compound	space group	case	method	remark	result	lab value
face-centered cubic palladium (110)	-	thickness t = 13.9 Å	PBE	-	calculated band gap 0.0 eV	bulk Pd (Fm-3m): band gap = 0 eV (a metal, no gap)
ordered Sc0.5In0.5N	P4/mmm	-	r²SCAN	-	V/N 12 Å3/atom	-
HfZrSeO5	-	atomically thin sheet	PBE	doubtful	ionization energy 4.9 eV	-
AlB2-type titanium diboride (11-20)	P6/mmm	thickness t = 6.0 Å	PBEsol	-	surface energy per unit area 4.4 J m-2	-
ordered AlP0.2As0.8	R3m	-	PET-OMat-S (machine-learned potential)	-	V/N 23 Å3/atom	-
ordered Sn0.5Ge0.5	Pmma	-	r²SCAN+SOC	doubtful: it includes the strain energy of another functional's geometry	formation energy 0.1 eV atom⁻¹	-
mercury telluride (110)	F-43m	thickness t = 6.9 Å	PBE	-	electron affinity (EA) 4.1 eV	HgTe (F-43m): electron affinity = 5.5 eV
RbKBrI	P4/mmm	neutral Br monovacancy, 32 atoms/cell	PBE	-	average outward breathing displacement of the defect's nearest neighbours 0.100 Å; largest atomic shift in the host crystal 0.230 Å	-
BiSbO2Br2	-	sheet	r²SCAN	-	Γ-point frequency of the computational cell's topmost phonon branch 545.3 cm^-1	-
Si6GeC5	C2	-	PBEsol	-	mean nearest-neighbour (NN) distance of germanium for a coordination number of 4 2.172 Å; mean nearest-neighbour (NN) distance of carbon for a coordination number of 4 1.870 Å	-
AgSbBr4	P2/m	neutral Ag interstitial, 24-atom cell	PBE+D3(BJ)	-	largest atomic shift in the host crystal 0.194 Å	-
CrB-type ScSi	Cmcm	(001) surface, 10.9 Å film	PBEsol	-	work function Φ 3.8 eV	-